orthorhombic Cs2P3 (#70) by r²SCAN+rVV10 → electron density of states mass 3.4 m_e, effective density of conduction states at 300 K 1.6e+20 per cm³, distance to the next conduction band 0.01 eV, hole mass 4.5 m_e, hole density of states mass 9.3 m_e, effective density of valence states at 300 K 7.1e+20 per cm³
ZnNiCr4S8 (F-43m) by DFT (r2SCAN) → electron density of states mass 4.6 m_e, effective density of conduction states at 300 K 2.5e+20 per cm³, distance to the next conduction band of its spin 0.05 eV, distance to the conduction bottom of the other spin 0.38 eV, hole mass 1.4 m_e, hole density of states mass 1.6 m_e
monoclinic Mo2(PO4)(P2O7) (#5) by r²SCAN+U → electron density of states mass 13 m_e, effective density of conduction states at 300 K 1.2e+21 per cm³, distance to the next conduction band of its spin 0.09 eV, hole mass 44 m_e, hole density of states mass 14 m_e, effective density of valence states at 300 K 1.3e+21 per cm³
orthorhombic BaRhF5 (#19) by DFT (r2SCAN) → electron density of states mass 5.3 m_e, effective density of conduction states at 300 K 3e+20 per cm³, distance to the next conduction band 0.00 eV, hole mass 47 m_e, hole density of states mass 27 m_e, effective density of valence states at 300 K 3.5e+21 per cm³
monoclinic Cm2Cl5 (#15) by DFT (r2SCAN) → electron density of states mass 18 m_e, effective density of conduction states at 300 K 2e+21 per cm³, distance to the next conduction band of its spin 0.00 eV, distance to the conduction bottom of the other spin 0.26 eV, hole mass 37 m_e, hole density of states mass 13 m_e
monoclinic K2NpSnSe4 (#10) by r²SCAN+rVV10 → electron density of states mass 11 m_e, effective density of conduction states at 300 K 9.6e+20 per cm³, distance to the next conduction band of its spin 0.00 eV, hole mass 0.82 m_e, hole density of states mass 1.1 m_e, effective density of valence states at 300 K 3e+19 per cm³
monoclinic In2O(TeO3)2 (#15) by DFT (r2SCAN) → electron density of states mass 2.0 m_e, effective density of conduction states at 300 K 6.9e+19 per cm³, distance to the next conduction band 0.00 eV, hole mass 2.2 m_e, hole density of states mass 2.1 m_e, effective density of valence states at 300 K 7.9e+19 per cm³
YAsP4 (P21/m) by DFT (r2SCAN) → electron density of states mass 0.67 m_e, effective density of conduction states at 300 K 1.4e+19 per cm³, distance to the next conduction band 0.80 eV, hole mass 0.95 m_e, hole density of states mass 0.93 m_e, effective density of valence states at 300 K 2.2e+19 per cm³
rhombohedral Ca2YSbO6 (#146) by DFT (r2SCAN) → electron density of states mass 0.50 m_e, effective density of conduction states at 300 K 8.7e+18 per cm³, distance to the next conduction band 1.74 eV, hole mass 6.2 m_e, hole density of states mass 12 m_e, effective density of valence states at 300 K 9.8e+20 per cm³
double perovskite Sr2TmRuO6 by DFT (r2SCAN) → electron density of states mass 1.9 m_e, effective density of conduction states at 300 K 6.6e+19 per cm³, distance to the next conduction band of its spin 0.38 eV, hole mass 3.2 m_e, hole density of states mass 4.9 m_e, effective density of valence states at 300 K 2.7e+20 per cm³
hexagonal thallium(I) orthoborate (Tl3BO3) (#176) by DFT (r2SCAN) → electron density of states mass 0.39 m_e, effective density of conduction states at 300 K 6.1e+18 per cm³, distance to the next conduction band 0.19 eV, hole mass 1.3 m_e, hole density of states mass 2.7 m_e, effective density of valence states at 300 K 1.1e+20 per cm³
FeGeOS (Pca21) by DFT (r2SCAN) → electron density of states mass 9.7 m_e, effective density of conduction states at 300 K 7.6e+20 per cm³, distance to the next conduction band of its spin 0.00 eV, hole mass 16 m_e, hole density of states mass 7.7 m_e, effective density of valence states at 300 K 5.4e+20 per cm³
RbTl2PbBr5 (Immm) by r²SCAN+rVV10 → electron density of states mass 0.81 m_e, effective density of conduction states at 300 K 1.8e+19 per cm³, distance to the next conduction band 0.42 eV, hole mass 0.48 m_e, hole density of states mass 1.0 m_e, effective density of valence states at 300 K 2.6e+19 per cm³
triclinic C21H14BrFO2S (#2) by r²SCAN+rVV10 → electron density of states mass 12 m_e, effective density of conduction states at 300 K 1e+21 per cm³, distance to the next conduction band 0.08 eV, hole mass 4.4 m_e, hole density of states mass 4.7 m_e, effective density of valence states at 300 K 2.5e+20 per cm³
monoclinic K5AtO6 (#12) by DFT (r2SCAN) → electron density of states mass 0.76 m_e, effective density of conduction states at 300 K 1.7e+19 per cm³, distance to the next conduction band 3.82 eV, hole mass 12 m_e, hole density of states mass 19 m_e, effective density of valence states at 300 K 2e+21 per cm³
orthorhombic ordered BaSe0.5S0.5 (#59) by r²SCAN+rVV10 → electron density of states mass 1.0 m_e, effective density of conduction states at 300 K 2.5e+19 per cm³, distance to the next conduction band 0.00 eV, hole mass 0.86 m_e, hole density of states mass 2.2 m_e, effective density of valence states at 300 K 8.1e+19 per cm³